First-principles data

Q: What does transition-state theory on rev-vdW-DF2//r2SCAN+rVV10 give for the reaction O-[C4H12NSi]* + WCl5 → O-WCl4* + [C4H12NSi]Cl at a full inhibitor layer of bis(dimethylamino)dimethylsilane (bound by SiMe2(NMe2)2 + H* → SiC4H12N* + C2H7N; 2.1 per nm²), less one molecule per cell, on amorphous SiO2 film surface with an areal OH density of 4.1/nm² (1.45 nm² cell, gas at 10 Pa) (remark: not checked against measurements; one patch of a glass that a learned potential made; the reference layer relaxed to a lower form; the slab has a lower form; with estimated vibrations)?
A: The log10 of the rate constant from the adsorbed state in s⁻¹ at 400 °C is -3.4.

Q: What does PBEsol on rescaled r2SCAN geometries (VASP) give for Tl substituting for Si at the (0001) single Shockley-type stacking fault, (3,1) in Zhdanov notation, in SiC (No. 186) (4H polytype, Zhdanov numbers counted towards the Si face, charge -1, relative to its hexagonal site in the bulk on the polar fault's lower-energy side) (remark: not checked against measurements; uncertain by about 0.005 eV from the potential step across the fault)?
A: The site energy at 0.9 Å from the fault center toward the anion face (cubic stacking) is 0.014 eV and the site energy at 1.6 Å from the fault center toward the cation face (hexagonal stacking) is -0.069 eV.

Q: What does PBE0-D3(BJ)/SMD//B3LYP-D4 give for the solution-phase reaction CH3C(O)OOH + SiHF(GeH3)2 → CH3COOH + SiHF(GeH3)(OGeH3) (solvent: water) (undissociated molecules at 1 mol/L in pure water, no explicit solvent) (remark: checked against only a few measurements)?
A: The ΔG_rxn at 25 °C is -436.1 kJ mol⁻¹.

Q: What does RPBE ΔSCF on r2SCAN+rVV10 geometries give for a C atom (in C2H6ClSi; bonded to 3 H and Si, and to Ru of the surface) of reacted SiMe2Cl2 (split into C2H6ClSi (on Ru) and Cl (on Ru)) on uncovered (0001) face of ruthenium (coverage 0.99 per nm²) (remark: not checked against measurements; other products may be lower)?
A: The core-level C 1s binding-energy shift (relative to C bonded to 3 H and Si in gaseous SiMe2Cl2, after adding the adsorbate-free surface's work function) is -1.89 eV.

Q: What does TASK give for O-vacancy defect near the interface of an amorphous Al2O3 film on amorphous In3GaZn2O8 (2.8 Å into the amorphous In3GaZn2O8 from interface 2, at a site bonded to 1 Ga + 1 In + 1 Zn) (remark: one site in one model; one charge is only metastable; the glass itself may hold the carrier; includes a wider rearrangement of the stack; not converged with the cell's size; a lower structure may be missing; the same calculation in HSE06 missed its lab check)?
A: The trap energy ET − EV for the +2/+1 transition, with respect to the a-In3GaZn2O8 valence band is 2.28 eV.

Q: What does r2SCAN give for a Zn atom (bonded to 4 O at 1.89 to 2.22 Å) in low-density a-InGaZnO4 (ρ = 5.24 g/cm³) (defect-free, quenched sample 3) (remark: such values missed their lab check; a learned potential made the glass)?
A: The C_Q (e²qQ/h) of ⁶⁷Zn is 36.7 MHz and the asymmetry parameter of the nuclear quadrupole interaction is 0.25.

Task: estimate the scalar-relativistic r2SCAN result for an isolated pair of neutral Si and Tl atoms (lowest electronic state found, positive if the Tl end is positive).
Answer: dipole moment function μ(R) at R = 2 Å 0.82 D, dipole moment function μ(R) at R = 2.2 Å 1.17 D and dipole moment function μ(R) at R = 2.4 Å 1.63 D

Task: estimate the r2SCAN-D4//ωB97X-D3(BJ) result for the gas-phase dissociative electron attachment e⁻ + GaF(OH)2 → GaF(OH) + OH⁻ (remark: not checked against measurements).
Answer: 0 K thermochemical threshold energy 2.49 eV